Ca3Ga2Si2 (space group C2/m) was studied in r2SCAN meta-GGA, where its real dielectric function ε$_{1}$(633 nm) equals 4.1 and its imaginary part of the relative permittivity at 633 nm equals 14.